* hydrogenated amorphous carbon with 36 atomic percent hydrogen (simulated as C96H54), reaction C=C + H2O → C(OH)-CH of one molecule with one C=C bond, at one 1.34 Å bond picked as typical, with the attacked C bonded to 1 H and 2 C, and the double bond's other C to 1 H and 2 C at angles of 119° and 121° to the bond, in the product: r²SCAN+rVV10 (remark: the glass is a bond-switching model) Bader charge on the attacked C atom 0.53 e, Bader charge of the double bond's other C 0.04 e, Bader effective charge of the O atom originating from the molecule -1.17 e, atoms-in-molecules (AIM) net charge of the transferred hydrogen 0.01 e